amorphous InGaZnO4, O atom (bonded to 2 Ga and 1 Zn; 2.94 Å from the defect) at an O vacancy holding one H (charge +1; as H on metal; the missing O was bonded to 1 In and 3 Ga; nearest metals Ga at 2.0 Å, Ga at 2.3 Å, Ga at 2.4 Å, In at 2.5 Å and Ga at 3.7 Å) by r2SCAN (remark: not checked against measurements; a learned potential made the glass; without the cell's charged background, about 0.2 eV higher per unit of positive charge; with the core hole its sign may differ) => O 1s XPS binding energy shift (initial-state approximation) referenced to the mean of all O sites in the defect-free film 0.01 eV, O 1s binding energy shift in the initial-state approximation, relative to the same atom without the defect -0.01 eV
gas-phase electron–BCl(NH2) collision process yielding the B(NH2)⁺ fragment ion, a neutral Cl atom and 2 free electrons by B2GP-PLYP-D3(BJ)//ωB97X-D3(BJ) (remark: not checked against measurements) => thermodynamic energy threshold E_thr at 0 K 12.61 eV
hafnium silicate in I41/amd, #141, Hf vacancy paired with P incorporated on the Si sublattice, charge -1, C1 symmetry, local vibrational mode: the highest of 2 found about its light atoms, mainly a stretch of O-P by r2SCAN (remark: its lab check passed, but had no case like this; further local modes may be missing; may lie within the host's longitudinal optical band) => harmonic isotopic shift on replacing ¹⁶O with ¹⁸O at a site 1.50 Å from the defect's P -22.4 1/cm
clean W(110) surface, Si2Cl6 adsorbed on a full inhibitor layer of butanethiol (bound by BuSH → C4H9* + S* + ½ H2; 2.7 per nm²), surface cell area 1.48 nm² by transition-state theory on rev-vdW-DF2//r2SCAN+rVV10 (remark: not checked against measurements; with estimated vibrations) => log10 of the molecular desorption rate constant in s⁻¹ at 250 °C 12.4
N-for-O substitution in amorphous Ga-Zn oxide with 1 Ga to every 2 Zn, charge 0, with N bonded to Ga at 1.88 Å, Ga at 1.90 Å, Zn at 2.00 Å, Zn at 2.41 Å by r2SCAN (remark: a learned potential made the glass) => Bader charge on that N atom -1.22 e
hydroxylated (0001) surface of α-Al2O3 with a bridging OH density of 15.3 nm⁻², F atom (in F5W; bonded to W) of the adsorbed product of the step O-H* + WF6 → O-WF5* + HF, θ = 0.73 nm⁻² by r2SCAN ΔSCF on r2SCAN+rVV10 geometries (remark: its lab check passed, but had no case like this; the product may have lower forms; less sure, as electrons probably drifted into a level that the hole pulls down) => F 1s XPS binding energy referred to the vacuum level of the surface before adsorption and calibrated to a single measured peak 688.93 eV
gaseous Ru(dmpd)2, name: bis(2,4-dimethylpentadienyl)ruthenium by PBE0-D3(BJ)//ωB97X-D3(BJ) (remark: not checked against measurements) => vertical ionization potential 6.92 eV, AIE 6.38 eV
heavily hafnium-doped β-Ga2O3 (C2/m) with dopants occupying 8.33% of the gallium sites (3.2×10²¹ atoms/cm³), periodic array of neutral dopants, site beside 6 O, at the undoped r2SCAN lattice by r2SCAN (remark: the same calculation in HSE06 missed its lab check) => spin-orbit-induced relative change in m*_opt of the undoped host at equivalent rigid-band electron doping 0.0 %